Relaxed structures from a DFT study of the reaction SiH2Cl2(g) → SiHCl2* + H* (dissociative adsorption) at the two atoms of one dimer (bare Si and bare Si) on clean Si(001)-2×1, strained by +1.5% in its plane

They can include metastable forms and reference structures, such as a clean host or a free molecule. Learned potentials proposed many of the starting structures, and made any amorphous part.

A slab (Cl2H34Si113), relaxed in r2SCAN+rVV10 with the first 64 atoms held:
149
Lattice="15.6054 0 0 0 15.6054 0 0 0 25" pbc="T T F"
H 1.951 0.807 6
H 5.852 0.807 6
H 9.753 0.807 6
H 13.655 0.807 6
H 1.951 3.094 6
H 5.852 3.094 6
H 9.753 3.094 6
H 13.655 3.094 6
H 1.951 4.708 6
H 5.852 4.708 6
H 9.753 4.708 6
H 13.655 4.708 6
H 1.951 6.996 6
H 5.852 6.996 6
H 9.753 6.996 6
H 13.655 6.996 6
H 1.951 8.61 6
H 5.852 8.61 6
H 9.753 8.61 6
H 13.655 8.61 6
H 1.951 10.897 6
H 5.852 10.897 6
H 9.753 10.897 6
H 13.655 10.897 6
H 1.951 12.511 6
H 5.852 12.511 6
H 9.753 12.511 6
H 13.655 12.511 6
H 1.951 14.798 6
H 5.852 14.798 6
H 9.753 14.798 6
H 13.655 14.798 6
Si 1.951 1.951 6.955
Si 5.852 1.951 6.955
Si 9.753 1.951 6.955
Si 13.655 1.951 6.955
Si 1.951 5.852 6.955
Si 5.852 5.852 6.955
Si 9.753 5.852 6.955
Si 13.655 5.852 6.955
Si 1.951 9.753 6.955
Si 5.852 9.753 6.955
Si 9.753 9.753 6.955
Si 13.655 9.753 6.955
Si 1.951 13.655 6.955
Si 5.852 13.655 6.955
Si 9.753 13.655 6.955
Si 13.655 13.655 6.955
Si 0 1.951 8.3
Si 3.901 1.951 8.3
Si 7.803 1.951 8.3
Si 11.704 1.951 8.3
Si 0 5.852 8.3
Si 3.901 5.852 8.3
Si 7.803 5.852 8.3
Si 11.704 5.852 8.3
Si 0 9.753 8.3
Si 3.901 9.753 8.3
Si 7.803 9.753 8.3
Si 11.704 9.753 8.3
Si 0 13.655 8.3
Si 3.901 13.655 8.3
Si 7.803 13.655 8.3
Si 11.704 13.655 8.3
Si 3.946 0 9.63
Si 7.76 0 9.631
Si 11.746 3.902 9.633
Si 15.56 3.902 9.632
Si 3.946 7.803 9.63
Si 7.758 7.803 9.63
Si 11.746 11.703 9.633
Si 15.561 11.704 9.632
Si 11.739 0 9.651
Si 15.57 0 9.653
Si 3.936 3.901 9.652
Si 7.769 3.902 9.654
Si 11.738 7.802 9.652
Si 15.572 7.803 9.652
Si 3.937 11.704 9.652
Si 7.768 11.704 9.654
Si 1.971 0 10.879
Si 9.735 0 10.88
Si 1.931 3.902 10.878
Si 9.772 3.904 10.885
Si 1.972 7.803 10.879
Si 9.732 7.803 10.878
Si 1.931 11.704 10.878
Si 9.772 11.701 10.885
Si 5.852 -0.001 11.07
Si 13.654 0.001 11.107
Si 5.852 3.903 11.107
Si 13.653 3.903 11.074
Si 5.851 7.803 11.07
Si 13.656 7.802 11.105
Si 5.852 11.702 11.108
Si 13.653 11.703 11.073
Si 9.752 1.95 12.188
Si 1.95 1.951 12.186
Si 1.952 5.852 12.186
Si 9.75 5.855 12.189
Si 1.953 9.754 12.186
Si 9.75 9.751 12.19
Si 1.951 13.654 12.186
Si 9.753 13.656 12.189
Si 5.852 1.934 12.483
Si 13.653 1.968 12.488
Si 13.655 5.838 12.488
Si 5.855 5.871 12.487
Si 5.856 9.734 12.488
Si 13.655 9.767 12.487
Si 13.653 13.638 12.486
Si 5.852 13.671 12.485
Si 3.786 1.842 13.711
Si 7.917 1.842 13.711
Si 0.116 2.059 13.712
Si 11.585 2.061 13.717
Si 0.119 5.744 13.711
Si 11.581 5.754 13.703
Si 3.786 5.965 13.713
Si 7.919 5.977 13.72
Si 3.787 9.643 13.714
Si 7.92 9.628 13.721
Si 0.119 9.859 13.709
Si 11.581 9.851 13.703
Si 0.116 13.547 13.711
Si 11.587 13.546 13.715
Si 3.785 13.764 13.712
Si 7.918 13.761 13.711
Si 0.986 0 14.435
Si 10.717 0.001 14.439
Si 2.922 3.903 14.434
Si 8.776 3.911 14.422
Si 0.983 7.802 14.443
Si 2.919 11.703 14.435
Si 8.779 11.693 14.422
Si 10.742 7.802 14.521
Si 3.213 0.001 15.127
Si 8.49 -0.001 15.123
Si 0.693 3.902 15.124
Si 10.998 3.912 15.112
Si 3.212 7.804 15.134
Si 0.69 11.703 15.122
Si 11.002 11.695 15.11
Si 8.458 7.801 15.188
H 11.525 7.796 16.335
Cl 13.782 6.129 16.946
Cl 13.786 9.46 16.94
Si 12.689 7.796 17.312
H 12.178 7.8 18.691
